Simulation summary

monoclinic Ra2BiTaO6 (C2)
functional: HSE
calculated band gap: 3.21 eV